compound	symmetry	case	functional	remark	result
NaMn$_{3}$O$_{6}$	C2/m	(100) face, 9.4 Å film	PBEsol	-	workfunction 5.7 eV
InGa$_{2}$Sb$_{3}$	C2	Mg-for-In substitution, 1 in 6	PBEsol	-	lattice parameter a 7.840 angstrom; unit-cell parameter b 9.395 angstrom; cell length c 7.824 angstrom; mean distance between the dopant and its 10 nearest neighbours 3.242 angstrom; ΔV/V (per-atom volumes) -0.485 %
IrN$_{2}$	P2$_{1}$/c	Hf-for-Ir substitution, 1 in 16	r2SCAN	doubtful	substitution energy E$_{sub}$ -2.7 eV
CaRh$_{2}$Al$_{2}$	P4/nmm	neutral Al vacancy (5-fold site), 30-atom cell, from the pure elements	r2SCAN	-	formation enthalpy 3.1 eV
GaAl$_{4}$P$_{2}$Sb$_{3}$	Cm	(010) face, 8.3 Å film	r2SCAN	-	theoretical energy band gap 1.2 eV
CdZnSi$_{2}$As$_{4}$	I-4	Au-for-Zn substitution, 1 in 8	PBEsol	-	substitution energy E$_{sub}$ 1.1 eV
Ta$_{3}$V$_{3}$O$_{13}$	Cm	N-for-O substitution (site 12 of 13), 1 in 26	sX-LDA	-	total spin magnetic moment of the cell 7 μ_B; highest spin moment of any atom 1.947 μ_B
NbRuNiAl	F-43m	Pd-for-Ru substitution, 1 in 8	PBEsol	-	density of states within about 0.4 eV of the Fermi energy 0.912 states/eV per atom